Computed values

When W2ZrS6 (P3m1, No. 156) (-1% biaxial strain in the (0001) plane) is calculated with PBE+D3(BJ), the energy relative to the unstrained structure is 3.135 meV/atom and the average in-plane stress (tensile positive) is -2.674 GPa. We ran GFN1-xTB (tight binding) on InGaAl2P4 (Cm) (-1.5% biaxial strain in the (001) plane) and found that its energy relative to the unstrained structure is 3.763 meV/atom and its average in-plane stress (tensile positive) is -1.797 GPa. We ran PET-MAD-S 1.6 (machine-learned potential) on aluminum nitride (P63/mmc, No. 194) (+1.5% uniaxial strain along [11-20], other dimensions held) and found that its energy relative to the unstrained structure is 3.337 meV/atom and its uniaxial stress σ (positive in tension) is 8.230 GPa. We ran MACE-MPA-0 (machine-learned potential) on Ni2GeSi (Pmm2) (-1.5% uniaxial strain along [100]) (remark: doubtful) and found that its energy relative to the unstrained structure is 0.443 meV/atom and its uniaxial stress σ (positive in tension) is -0.752 GPa. We ran PBEsol on Na3LiS4 (P-6m2) (-3% uniaxial strain along [0001]) and found that its energy relative to the unstrained structure is 3.089 meV/atom and its uniaxial stress σ (positive in tension) is -1.569 GPa. When cesium germanium triiodide (R3m, No. 160) (-1% biaxial strain in the (11-20) plane) is calculated with MACE-MPA-0 (machine-learned potential), the energy relative to the unstrained structure is 0.603 meV/atom and the average in-plane stress (tensile positive) is -0.211 GPa. When GeSc2SeTe3 (Imm2, No. 44) (+0.75% uniaxial strain along [001]) is calculated with MACE-MPA-0 (machine-learned potential), the energy relative to the unstrained structure is 0.212 meV/atom and the uniaxial stress σ (positive in tension) is 0.345 GPa. When α-titanium (P63/mmc, No. 194) (+1.6% biaxial strain in the (0001) plane) is calculated with PET-MAD-S 1.6 (machine-learned potential), the energy relative to the unstrained structure is 5.707 meV/atom and the average in-plane stress (tensile positive) is 3.246 GPa.